{"compound": "La2TaNbO8", "space_group": "No. 8", "method": "PBEsol", "compression modulus [GPa]": 131}
{"compound": "Ti2CrH2", "space_group": "No. 139", "method": "SevenNet-l3i5 (machine-learned potential)", "elastic stiffness coefficient c44 [GPa]": 77.86, "Voigt-Reuss-Hill Poisson ratio ν_VRH": 0.355, "longitudinal acoustic velocity (polycrystalline average) [km/s]": 6.428, "transverse wave speed c_T in a polycrystalline solid [km/s]": 3.048, "Θ_D (elastic) [K]": 467.4}